First-principles data

La6Ir3Sn [P21/m] by r²SCAN => density of states at the Fermi energy 0.69 per eV per atom
HfV₂H₄ [I4₁/a, no. 88] by r²SCAN => density of states at the Fermi energy 0.44 per eV per atom
Tl2GaF8 [C2/m] by r²SCAN => density of states at the Fermi energy 0.11 per eV per atom
BaIrPd2Ga4 [R-3m] by r²SCAN => density of states at the Fermi energy 0.45 per eV per atom
Sc₆GaP₂Se₃ [C2/m, no. 12] by r²SCAN => density of states at the Fermi energy 0.30 per eV per atom
ordered Ni₃Ga₀.₅Al₁.₅ [P2₁/m, no. 11] by r²SCAN => density of states at the Fermi energy 0.53 per eV per atom
HfCo₅ [P6/mmm, no. 191] by r²SCAN => density of states at the Fermi energy 1.05 per eV per atom
La₂RuPN [P4/nmm, no. 129] by r²SCAN => density of states at the Fermi energy 0.60 per eV per atom
YScB₄ [P6/mmm, no. 191] by r²SCAN => density of states at the Fermi energy 0.29 per eV per atom
Y₂ScTe₂ [P4/mbm, no. 127] by r2SCAN+rVV10 => density of states at the Fermi energy 0.60 per eV per atom
Cr₂CoB₂ [Immm, no. 71] by r²SCAN => density of states at the Fermi energy 0.83 per eV per atom
Ba6Sr2RhPt [Fm-3m] by r²SCAN => density of states at the Fermi energy 0.93 per eV per atom
Y₃ThRu₄ [R3̄m, no. 166] by r²SCAN => density of states at the Fermi energy 0.46 per eV per atom
Ba₂Ga₅Sn₃ [P4̄m2, no. 115] by r²SCAN => density of states at the Fermi energy 0.30 per eV per atom
BaMgAu₄In₂ [R3̄m, no. 166] by r²SCAN => density of states at the Fermi energy 0.44 per eV per atom
Ti₆TaPt₅ [P2/m, no. 10] by r²SCAN => density of states at the Fermi energy 0.63 per eV per atom